Computed values

Calculations on the reaction Ga-N-H* + SiH2Cl2 → Ga-N-SiH2Cl* + HCl (next cycle's ligand exchange; following N-H* + GaMe3 → N-GaMe2* + CH4 and then N-GaMe2* + NH3 → N-GaMe(NH2)* + CH4 and then N-GaMe(NH2)* + NH3 → N-Ga(NH2)2* + CH4; the grafted Ga is bonded to one N and one NH2 of the surface) on β-Si3N4(0001) slab with 6.0 NH2 and 6.0 NH surface sites per nm² (1.50 nm² cell) with transition-state theory on r2SCAN+rVV10 (remark: this method missed its lab check on barriers; a higher saddle may lie on the way; the products lie above the transition state) yield a log10 of the barrier-crossing rate in s⁻¹ per vacant site from the gas phase at 300 °C and 1 Torr of 3.4, a log10 of the barrier-crossing rate in s⁻¹ per vacant site from the gas phase at 400 °C and 1 Torr of 3.1, a base-10 log of the elementary-step rate constant, in s⁻¹, from the adsorbed initial state at 100 °C of -1.2, a base-10 log of the elementary-step rate constant, in s⁻¹, from the adsorbed initial state at 200 °C of 1.9, a base-10 log of the elementary-step rate constant, in s⁻¹, from the adsorbed initial state at 300 °C of 3.9 and a base-10 log of the elementary-step rate constant, in s⁻¹, from the adsorbed initial state at 400 °C of 5.3. With transition-state theory on RPBE//r2SCAN+rVV10, we obtain for the etch step (*O)SiF2(CH3) + H2O(g) → *OH + SiF2(CH3)(OH)(g) (H2O breaking the last Si-O back bond) on hydroxylated (101) face of α-cristobalite (SiO2) bearing 4.9 Q³ silanols per nm² (1.63 nm² cell) (remark: r2SCAN+rVV10 missed its lab check on barriers) a log₁₀ of the barrier-crossing rate (s⁻¹ per free site) from the gas phase at 25 °C and 1 Torr of -20.4, a log₁₀ of the barrier-crossing rate (s⁻¹ per free site) from the gas phase at 250 °C and 1 Torr of -11.0, a log₁₀ of the barrier-crossing rate (s⁻¹ per free site) from the gas phase at 600 °C and 1 Torr of -5.9, a log base 10 of the per-second reaction rate constant of the adsorbed species at 25 °C of -13.0 and a log base 10 of the per-second reaction rate constant of the adsorbed species at 250 °C of -2.5. Calculations on the etch step Br2(g) → Br (on a further Si and a further Si) + Br (on a further Si), with the surface's Si-Si parted (the first reaction of Br2 near the Si-Si back bond of (*Si)2SiBr2; once the site has reacted with 1 HBr) on (2×1)-reconstructed Si(100) surface with each dimer atom capped by a single H (1.18 nm² cell) with transition-state theory on r2SCAN+rVV10 (remark: this method missed its lab check on barriers; a lower path may exist; another bond may react more easily) yield a log₁₀ of the barrier-crossing rate (s⁻¹ per free site) from the gas phase at 25 °C and 1 Torr of -0.2, a log₁₀ of the barrier-crossing rate (s⁻¹ per free site) from the gas phase at 250 °C and 1 Torr of 0.6, a log₁₀ of the barrier-crossing rate (s⁻¹ per free site) from the gas phase at 600 °C and 1 Torr of 1.2, a log base 10 of the per-second reaction rate constant of the adsorbed species at 25 °C of 4.2, a log base 10 of the per-second reaction rate constant of the adsorbed species at 250 °C of 7.5 and a log base 10 of the per-second reaction rate constant of the adsorbed species at 600 °C of 9.2. Calculations on the reaction Bi(CH3)3(g) → Bi(CH3)2* + CH3* (dissociative adsorption; Bi(CH3)2 goes to the As atom and CH3 to the Ga atom) at two bonded surface atoms (bare Ga and bare As) on GaAs(110) clean surface (1.35 nm² cell) with transition-state theory on RPBE//r2SCAN+rVV10 (remark: r2SCAN+rVV10 missed its lab check on barriers) yield a log10 r (r in s⁻¹ per free site), from the gas phase at 1 Torr and 400 °C of -9.5, a log10 r (r in s⁻¹ per free site), from the gas phase at 1 Torr and 550 °C of -7.6 and a log10 r (r in s⁻¹ per free site), from the gas phase at 1 Torr and 700 °C of -6.3. With transition-state theory on HSE06-D3(BJ)//r2SCAN+rVV10, we obtain for the reaction CH3Cl(g) → CH3* + Cl* (dissociative adsorption; CH3 goes to the C atom and Cl to the Si atom) at two bonded surface atoms (bare Si and bare C) on otherwise H-covered 4H-SiC(11-20) (1.07 nm² cell) (remark: r2SCAN+rVV10 missed its lab check on barriers; its electronic state is in doubt) a log10 of the barrier-crossing rate in s⁻¹ per vacant site from the gas phase at 1100 °C and 1 Torr of 2.6, a log10 of the barrier-crossing rate in s⁻¹ per vacant site from the gas phase at 1350 °C and 1 Torr of 2.8, a log10 of the barrier-crossing rate in s⁻¹ per vacant site from the gas phase at 1600 °C and 1 Torr of 3.0, a base-10 log of the elementary-step rate constant, in s⁻¹, from the adsorbed initial state at 1100 °C of 10.3, a base-10 log of the elementary-step rate constant, in s⁻¹, from the adsorbed initial state at 1350 °C of 10.9 and a base-10 log of the elementary-step rate constant, in s⁻¹, from the adsorbed initial state at 1600 °C of 11.3. With transition-state theory on rev-vdW-DF2//r2SCAN+rVV10, we obtain for the etch step (*Ge)2Ge(OH)2 + H2O(g) → (*Ge)Ge(OH)3 + *GeH (H2O breaking the Ge-Ge back bond; once the site has reacted with 1 H2O) on (2×1)-reconstructed Ge(100) surface with each dimer atom capped by a single H (1.28 nm² cell) (remark: r2SCAN+rVV10 missed its lab check on barriers) a log₁₀ of the barrier-crossing rate (s⁻¹ per free site) from the gas phase at 25 °C and 1 Torr of -14.2, a log₁₀ of the barrier-crossing rate (s⁻¹ per free site) from the gas phase at 250 °C and 1 Torr of -6.9, a log₁₀ of the barrier-crossing rate (s⁻¹ per free site) from the gas phase at 600 °C and 1 Torr of -2.9, a log base 10 of the per-second reaction rate constant of the adsorbed species at 25 °C of -10.7, a log base 10 of the per-second reaction rate constant of the adsorbed species at 250 °C of -0.5 and a log base 10 of the per-second reaction rate constant of the adsorbed species at 600 °C of 5.0. Calculations on the etch step (*Si)2SiCl2 + HCl(g) → (*Si)SiCl3 + *SiH (HCl breaking the Si-Si back bond; once the site has reacted with 1 HCl) on chlorine-passivated Si0.5Ge0.5(100)-2×1 surface with a single Cl bonded to every dimer atom (at the Si that starts bonded to Cl at 2.06, Cl at 2.07, Si at 2.36 and Si at 2.38 Å, whose 2.38 Å bond breaks, 1.22 nm² cell) with transition-state theory on HSE06-D3(BJ)//r2SCAN+rVV10 with a ωB97M-V cluster correction (remark: r2SCAN+rVV10 missed its lab check on barriers; includes the strain of a crowded layer; one random arrangement of the alloy; other bonds change too) yield a log₁₀ of the barrier-crossing rate (s⁻¹ per free site) from the gas phase at 25 °C and 1 Torr of -28.7, a log₁₀ of the barrier-crossing rate (s⁻¹ per free site) from the gas phase at 250 °C and 1 Torr of -15.4, a log₁₀ of the barrier-crossing rate (s⁻¹ per free site) from the gas phase at 600 °C and 1 Torr of -8.1, a log base 10 of the per-second reaction rate constant of the adsorbed species at 25 °C of -23.1 and a log base 10 of the per-second reaction rate constant of the adsorbed species at 250 °C of -8.9. With transition-state theory on rev-vdW-DF2//r2SCAN+rVV10, we obtain for the ligand transfer F* + Si(CH3)4 → CH3* + SiF(CH3)3, which hands CH3 to a top Y atom (originally bonded to 8 F) on (010) YF3 (1.66 nm² cell) (remark: r2SCAN+rVV10 missed its lab check on barriers) a log10 r (r in s⁻¹ per free site) from the gas phase at 1 Torr, 150 °C of -23.8, a log10 r (r in s⁻¹ per free site) from the gas phase at 1 Torr, 250 °C of -19.2, a log10 r (r in s⁻¹ per free site) from the gas phase at 1 Torr, 350 °C of -16.0, a log10 of the kinetic constant in s⁻¹ for the adsorbed molecule passing over the barrier at 150 °C of -15.6, a log10 of the kinetic constant in s⁻¹ for the adsorbed molecule passing over the barrier at 250 °C of -10.5 and a log10 of the kinetic constant in s⁻¹ for the adsorbed molecule passing over the barrier at 350 °C of -7.0. With transition-state theory on RPBE//r2SCAN+rVV10, we obtain for the reaction AsH3(g) → AsH2* + H* (dissociative adsorption; AsH2 goes to the Ga atom and H to the Sb atom) at two bonded surface atoms (bare Ga and bare Sb) on GaAs(110) clean surface (1.35 nm² cell) (remark: r2SCAN+rVV10 missed its lab check on barriers) a log10 r (r in s⁻¹ per free site), from the gas phase at 1 Torr and 400 °C of -5.0, a log10 r (r in s⁻¹ per free site), from the gas phase at 1 Torr and 550 °C of -3.5 and a log10 r (r in s⁻¹ per free site), from the gas phase at 1 Torr and 700 °C of -2.4. With transition-state theory on HSE06-D3(BJ)//r2SCAN+rVV10 with a ωB97M-V cluster correction, we obtain for the etch step (*C)2(*CH)CH + CF3(g) → (*C)2(*CH)C• + CHF3(g) (CF3• taking H) on diamond(100)-(2×1):H, one H per dimer carbon atom (1.01 nm² cell) (remark: r2SCAN+rVV10 missed its lab check on barriers; semilocal DFT tends to lower or remove radicals' barriers) a log₁₀ of the barrier-crossing rate (s⁻¹ per free site) from the gas phase at 25 °C and 1 Torr of -0.7, a log₁₀ of the barrier-crossing rate (s⁻¹ per free site) from the gas phase at 250 °C and 1 Torr of 0.7, a log₁₀ of the barrier-crossing rate (s⁻¹ per free site) from the gas phase at 600 °C and 1 Torr of 1.8 and a log base 10 of the per-second reaction rate constant of the adsorbed species at 25 °C of 8.0.